{"formula": "amorphous InGaZnO4 of low density (4.75 g/cm³)", "case": "O atom (bonded to 2 In and 1 Ga at 1.82 to 2.15 Å), defect-free, quenched sample 4", "xc": "LAK on r²SCAN geometries", "remark": "such values missed their lab check; a learned potential made the glass", "NQCC C_Q for ¹⁷O [MHz]": 4.55}